{"compound": "KCuTiSe3", "space_group": "Cmcm", "method": "HSE06 hybrid DFT", "net magnetization [μB/atom]": 0.00}